DFT results

| Compound | Space group | System | Method | Remark | Result |
|---|---|---|---|---|---|
| low-density non-crystalline InGaZnO₄ (mass density 5.24 g/cm³) | - | O atom (bonded to 1 In, 1 Ga and 1 Zn; 3.19 Å from the defect) at an O vacancy (charge +2; the missing O was bonded to 1 In and 2 Ga; nearest metals Ga at 1.9 Å, Ga at 2.2 Å, In at 2.7 Å, Ga at 3.2 Å and Zn at 3.5 Å) | LAK on r2SCAN geometries | such values missed their lab check; a learned potential made the glass | C_Q (e²qQ/h) of ¹⁷O 3.62 MHz |
| polar orthorhombic (Pca21) ZrO2 with Ce on 12.5% of the cation sites | - | (111) film at +2% biaxial strain, one quasi-random Zr28Ce4O64 cell, single domain, axis 1 the long one and 3 along the polarization as counted from fluorite | DFT (LDA) | not checked against measurements | piezoelectric strain coefficient d33,f of a clamped thin film, normal to the film plane 0.42 pm/V |
| gaseous Ni(NH3) | - | name: amminenickel | ωB97M-V//ωB97X-D3(BJ) | not checked against measurements; a ground state's spin is unsure; spin-contaminated | adiabatic ionisation energy 5.64 eV; adiabatic electron affinity EA_ad (anion fragments into a weakly bound complex) 0.58 eV |
| the gas-phase reaction InH2Ph → InH + C6H6 | - | - | transition-state theory on ωB97M(2)//PBE0-D3(BJ) | not checked against measurements | log10 of the high-pressure-limit rate constant in s⁻¹ at 200 °C -12.9; log10 of the high-pressure-limit rate constant in s⁻¹ at 300 °C -8.3; log10 of the high-pressure-limit rate constant in s⁻¹ at 400 °C -5.0 |
| HfSi | Pnma | stoichiometric crystal | r2SCAN + transition-state theory with r2SCAN vibrations | this method missed its lab check on diffusion in compounds; a lower path may exist | diffusion activation energy Q in the b direction at 300 °C for net transport of entire formula units (not tracer diffusion) 5.68 eV; lg(D_∥b/(cm²/s)) for net, non-tracer transport of complete formula units, T = 100 °C -76.5; lg(D_∥b/(cm²/s)) for net, non-tracer transport of complete formula units, T = 300 °C -49.8; lg(D_∥b/(cm²/s)) for net, non-tracer transport of complete formula units, T = 400 °C -42.4; b-axis D_0 of the net-transport diffusivity of complete formula units, not tracer 1 cm²/s; activation volume of the effective mass-transport diffusion coefficient of complete formula units, non-tracer, ∥ b 1.39 atomic volumes |
| amorphous 1:3:2 indium-gallium-zinc oxide | - | In atom (bonded to 5 O at 2.09 to 2.19 Å), quenched structure 3, no defects | HSE06 on r2SCAN geometries | such values missed their lab check, which had only other elements; a learned potential made the glass | nuclear quadrupole interaction constant C_Q(¹¹⁵In) 142 MHz |
| rutile-phase TiO₂ doped substitutionally with 2 In in place of Ti and interstitially with 2 Li per 8 formula units | - | minimum-energy configuration among those tried, relaxed to σ = 0, SG C2, ideal rutile axes a ≤ b, one domain, 0 K, constant strain | r2SCAN+rVV10 with PBEsol's Born charges and ε∞ | this method missed its lab check; the cell is polar, so this may be a frozen ferroelectric's response; undoped rutile TiO2 comes out much too soft | c-axis large-signal dielectric constant κ for a ±1 MV/cm field swing 81.4; dielectric polarization induced by a c-axis bias of 1 MV/cm of the stiffer polarity 6.43 μC cm⁻²; dielectric energy density at 1 MV/cm along the stiffer of the ±c directions 3.12 J/cm³; dielectric polarization induced by a c-axis bias of 1 MV/cm of the softer polarity 7.81 μC cm⁻²; volumetric energy density stored on charging to 1 MV/cm along c with the softer bias polarity 4.01 J/cm³ |
| Σ49 (853)[-111] symmetric tilt grain boundary in diamond-cubic Si | - | - | DFT-r2SCAN | not checked against measurements | bulk cleavage energy on the grain boundary planes 3.32 J m⁻² |
| bare TiN(100) | - | ordered monolayer of the sulfonic acid C12H26O3S (R-SO3H → RSO3* + ½ H2, R = dodecyl), 3.2 molecules per nm², 2 per cell | rev-vdW-DF2 | not checked against measurements | energy change per molecule on reaction of the gas with the uncoated surface (negative if energy is released) -3.60 eV; reaction energy per unit area relative to the uncoated surface and gas-phase molecules (negative = favorable) -11.5 eV/nm²; work function Φ of the uncoated substrate 3.18 eV |
| the aqueous cleavage of the Si-O bond of Si(OSiH3)2(NH2)-OSiH3 (a cluster model of silicon oxynitride) by water (helped by H3PO4) | - | 3 further explicit waters, etchant at 1 mol/L, associative path | ωB97M-V/SMD//B3LYP-D4 | this method missed its lab check | gas-phase electronic energy component of the Gibbs free energy of activation at 25 °C -53.6 kJ/mol; implicit-solvent correction to the activation free energy at 25 °C 4.2 kJ/mol; ZPE contribution to ΔG‡ at 25 °C 19.0 kJ/mol; thermal contribution to the activation enthalpy (excluding zero-point energy) at 25 °C -2.1 kJ/mol; entropic contribution (−TΔS‡) to the Gibbs free energy of activation at 25 °C 63.1 kJ/mol |
| MoO(NH)Cl(ads) on β-Mo₂N(001) (Mo/N-term.) | - | - | RPBE//rev-vdW-DF2 | the same calculation in rev-vdW-DF2 missed its lab check | ΔE_f (vs. Mo(s), HCl(g), NH₃(g), H₂O(g), H₂(g)) -1.74 eV |
| P42/nmc tetragonal Hf₀.₅Zr₀.₅O₂ containing 6.25% germanium on the metal sites | - | on a (111) polar-phase template at -3% epitaxial strain, in its own energetically favored orientation, one Hf₁₅Zr₁₅Ge₂O₆₄ quasirandom configuration | DFT (LDA) | not checked against measurements; the tetragonal cell is distorted, and is tetragonal only on average | mean high-frequency relative permittivity 5.26 |